Calculated properties

tetragonal ZrNbN$_2$ (P4/mmm), (001)-plane biaxial strain: +3.6%; MACE-MPA-0 (machine-learned potential); energy difference ΔE with respect to the unstrained lattice: 46.04 meV atom⁻¹; half-trace of the in-plane stress tensor (compression negative): 15.81 GPa
h-ScN; SCAN; formation energy per atom: -2.1 eV atom⁻¹; vs measured: ScN (Fm-3m): formation enthalpy = -284.5 kJ/mol, or -1.474 eV/atom (single crystal, 298 K)
monoclinic TiSiC$_2$ (Cm), constrained to the HfSiC$_2$ lattice; PBEsol; mean nearest-neighbor separation: 2.005 angstrom; mean distance between the titanium site and the 4 closest atoms: 2.084 angstrom
rhombohedral InSbSeTe$_2$ (R3m); PBE+D3(BJ) (remark: without LO-TO splitting); top zone-centre optical mode: 177 cm-1